MoZrN2 (P-6m2) by r2SCAN → lowest Γ-point phonon frequency excluding acoustic modes (imaginary reported as negative) 97.69 cm^-1
PtSn3S8 (R-3m) by PBE → lowest Γ-point phonon frequency excluding acoustic modes (imaginary reported as negative) 67.01 cm^-1
Sn2Ag3Au3 (Pmm2) by PET-OMAD-S (machine-learned potential) → lowest Γ-point phonon frequency excluding acoustic modes (imaginary reported as negative) 37.98 cm^-1
ZrS3 (P2_1/m) by rVV10 → lowest Γ-point phonon frequency excluding acoustic modes (imaginary reported as negative) 76.23 cm^-1
MoSe2, sheet, εxx = +1%, other strain components zero, x ∥ shortest lattice vector by GFN1-xTB (tight binding) → lowest Γ-point phonon frequency excluding acoustic modes (imaginary reported as negative) 138.6 cm^-1
YLaTa2O8 (C2) by MACE-MPA-0 (machine-learned potential) → lowest Γ-point phonon frequency excluding acoustic modes (imaginary reported as negative) 96.61 cm^-1
ordered AlP0.25As0.75 (I-42m) by MACE-MPA-0 (machine-learned potential) → lowest Γ-point phonon frequency excluding acoustic modes (imaginary reported as negative) 110.8 cm^-1
Mn5Nb5Si6 (P31m) by PET-OMat-S (machine-learned potential) → lowest Γ-point phonon frequency excluding acoustic modes (imaginary reported as negative) 92.77 cm^-1
ordered Sn0.75Ge0.25 (P-4m2), -2.4% biaxial strain parallel to (001), zero out-of-plane strain by PW91 → lowest Γ-point phonon frequency excluding acoustic modes (imaginary reported as negative) 36.83 cm^-1
AgInCl2 (R-3m) by PBEsol → lowest Γ-point phonon frequency excluding acoustic modes (imaginary reported as negative) 45.54 cm^-1
TiMoCoAl (Pmmm), +3% biaxial strain in the (010) plane by EAM (force field) (remark: doubtful: it relaxed to a cell whose proportions differ from the given one's by over 8%) → lowest Γ-point phonon frequency excluding acoustic modes (imaginary reported as negative) 63.84 cm^-1
β-MoSi2 (P6222) by LDA → lowest Γ-point phonon frequency excluding acoustic modes (imaginary reported as negative) 199.7 cm^-1
MgSc2Al (Fm-3m) by r2SCAN → lowest Γ-point phonon frequency excluding acoustic modes (imaginary reported as negative) 217.6 cm^-1
Zr3GeO8 (Pmmm) by SevenNet-0 (machine-learned potential) → lowest Γ-point phonon frequency excluding acoustic modes (imaginary reported as negative) 57.74 cm^-1
SnReS4 (Imma) by MACE-MPA-0 (machine-learned potential) → lowest Γ-point phonon frequency excluding acoustic modes (imaginary reported as negative) -167.8 cm^-1
Hf3CN2 (Immm) by PET-OMat-S (machine-learned potential) → lowest Γ-point phonon frequency excluding acoustic modes (imaginary reported as negative) 128.3 cm^-1